With r²SCAN, we obtain for HfFeB4 [No. 55] a magnitude of the Fe spin magnetic moment with spin-orbit coupling of 1.12 Bohr magnetons.
Calculations on CsAuPaTe3 [No. 63] with r2SCAN+rVV10 yield a magnitude of the Pa spin magnetic moment with spin-orbit coupling of 0.98 Bohr magnetons.
With r2SCAN+U, we obtain for K2U(BO3)2 [R-3m] a magnitude of the U spin magnetic moment with spin-orbit coupling of 1.58 Bohr magnetons and a net spin moment with SOC of 1.90 μB per formula unit.
With r²SCAN, we obtain for Sc2MnSnC [P4/mmm] a magnitude of the Mn spin magnetic moment with spin-orbit coupling of 3.35 Bohr magnetons.
Calculations on Ti5In2Sn [No. 139] with r²SCAN yield a magnitude of the Ti spin magnetic moment with spin-orbit coupling of 0.58 Bohr magnetons.
With r2SCAN+rVV10, we obtain for Rb3Ce2ThS6 [No. 12] a magnitude of the Ce spin magnetic moment with spin-orbit coupling of 1.09 Bohr magnetons.
Calculations on Sr4NiTaO8 [Cmmm] with r2SCAN+U yield a magnitude of the Ni spin magnetic moment with spin-orbit coupling of 1.11 Bohr magnetons and a net spin moment with SOC of 1.00 μB per formula unit.
With r2SCAN+rVV10, we obtain for SrHgPaBr6 [No. 163] a magnitude of the Pa spin magnetic moment with spin-orbit coupling of 0.90 Bohr magnetons and a net spin moment with SOC of 0.94 μB per formula unit.
Calculations on MgMnUO6 [No. 102] with r2SCAN+U yield a magnitude of the Mn spin magnetic moment with spin-orbit coupling of 2.63 Bohr magnetons and a net spin moment with SOC of 3.00 μB per formula unit.
With r²SCAN, we obtain for Hf6CrSi2 [No. 189] a magnitude of the Cr spin magnetic moment with spin-orbit coupling of 2.15 Bohr magnetons.
Calculations on MnPd2Te6 [No. 12] with r2SCAN+rVV10 yield a magnitude of the Mn spin magnetic moment with spin-orbit coupling of 3.67 Bohr magnetons and a net spin moment with SOC of 3.44 μB per formula unit.
Calculations on Gd2Zn(SO4)2(TeO3)2 [No. 2] with r²SCAN yield a magnitude of the Gd spin magnetic moment with spin-orbit coupling of 6.84 Bohr magnetons and a net spin moment with SOC of 13.94 μB per formula unit.
With r²SCAN, we obtain for La2Mg4CoPt [No. 38] a magnitude of the Co spin magnetic moment with spin-orbit coupling of 1.64 Bohr magnetons and a net spin moment with SOC of 1.29 μB per formula unit.
With r²SCAN, we obtain for Ru2CrSb [No. 225] a magnitude of the Ru spin magnetic moment with spin-orbit coupling of 0.17 Bohr magnetons and a magnitude of the Cr spin magnetic moment with spin-orbit coupling of 3.03 Bohr magnetons.
With r2SCAN+rVV10, we obtain for KTlReCl6 [No. 163] a magnitude of the Re spin magnetic moment with spin-orbit coupling of 1.77 Bohr magnetons.
With r2SCAN+rVV10, we obtain for TlMn2Se4 [No. 10] a magnitude of the Mn spin magnetic moment with spin-orbit coupling of 3.63 Bohr magnetons and a net spin moment with SOC of 7.00 μB per formula unit.
Calculations on W2Fe21B6 [No. 225] with r²SCAN yield a magnitude of the W spin magnetic moment with spin-orbit coupling of 0.64 Bohr magnetons, a magnitude of the B spin magnetic moment with spin-orbit coupling of 0.20 Bohr magnetons and a net spin moment with SOC of 46.39 μB per formula unit.
With r2SCAN+U, we obtain for Ca2CdNpO6 [No. 146] a magnitude of the Np spin magnetic moment with spin-orbit coupling of 0.98 Bohr magnetons.
Calculations on LaCmO2Cl2 [P4mm] with r²SCAN yield an absolute local spin moment on curium including SOC of 6.22 Bohr magnetons.
With r²SCAN, we obtain for EuBiO2I [No. 11] a magnitude of the Eu spin magnetic moment with spin-orbit coupling of 6.61 Bohr magnetons and a net spin moment with SOC of 6.93 μB per formula unit.
Calculations on Mn3Sn2V(PO4)6 [No. 146] with r2SCAN+U yield a magnitude of the V spin magnetic moment with spin-orbit coupling of 0.80 Bohr magnetons and a net spin moment with SOC of 14.00 μB per formula unit.
Calculations on CrPt6In [No. 123] with r²SCAN yield a magnitude of the Cr spin magnetic moment with spin-orbit coupling of 3.04 Bohr magnetons and a net spin moment with SOC of 2.75 μB per formula unit.
With r²SCAN, we obtain for CoIrZnGa [No. 216] a magnitude of the Co spin magnetic moment with spin-orbit coupling of 1.33 Bohr magnetons.
With r²SCAN, we obtain for Ba3Th2UN6 [C2/m] a magnitude of the U spin magnetic moment with spin-orbit coupling of 0.76 Bohr magnetons.